DFT results

- layered LiRhO2 (R-3m): PBEsol incompressibility 132 GPa